Simulation summary

Q: What does r2SCAN+rVV10 give for a two-dimensional structure of TlBr [Cmcm, orthorhombic] (1-layer)?
A: The ionization potential is 5.52 eV.

Q: What does HISS give for a (110) slab of TaMn4Al3 [P4/mmm, tetragonal] (d_slab = 8.5 Å)?
A: The work function φ is 4.51 eV.

Q: What does rev-vdW-DF2 give for TaPd6Al [P4/mmm, tetragonal]?
A: The mean density of states in a window of roughly ±0.4 eV centred on E_F is 0.221 states/eV per atom.

Task: estimate the HSE result for laitakarite (Bi4Se3).
Answer: computed energy separation between the highest filled and lowest empty states 0.000 eV

Q: What does PET-MAD-S 1.6 (machine-learned potential) give for ZnCd4S5 [I-4, tetragonal]?
A: The Hill shear modulus is 18.45 GPa, the VRH Young's modulus is 50.47 GPa, the elastic modulus C11 is 82.96 GPa, the elastic modulus C12 is 50.28 GPa, the elastic modulus C13 is 56.88 GPa and the elastic modulus C33 is 77.00 GPa.

Q: What does GGA-PBEsol give for a lithium dopant on a scandium site in Sc2C [P-3m1, trigonal] (1 out of 18)?
A: The energy of substitution is 1.52 eV.

Task: estimate the r2SCAN+rVV10 result for a sheet of SnSi4C3Ge2 [Imm2] (2 layers) (remark: doubtful: two programs disagree under rev-vdW-DF2).
Answer: cleaving energy 0.36 J/m^2

Q: What does r²SCAN give for Ti2CoNi2Si10 [R-3m, rhombohedral]?
A: The mean density of states in a window of roughly ±0.4 eV centred on E_F is 0.275 states/eV per atom.

Q: What does HSE give for a barium dopant on a lanthanum site in double perovskite NaLa2RuO6 (1 out of 8) (remark: not the ground state)?
A: The computed energy separation between the highest filled and lowest empty states is 1.111 eV, the total spin moment per cell is 11 Bohr magnetons and the largest on-site spin moment is 1.832 Bohr magnetons.

Task: estimate the GGA-PBEsol result for a (100) slab of CdHgTe2 [Pnma, orthorhombic] (d_slab = 11.6 Å).
Answer: E_surf 0.21 J/m^2

Q: What does LDA give for the (10-10) surface of SrZnO2 [P3121] (16.3 Å film)?
A: The ionization potential is 4.07 eV.

Q: What does GGA-PBEsol give for CaF2 [P-62m, hexagonal]?
A: The computed maximum gap around the Fermi energy is 6.997 eV and the computed energy separation between the highest filled and lowest empty states is 6.997 eV.
Experimentally, CaF2 (Fm-3m) has a band gap of 12.1 eV (bulk).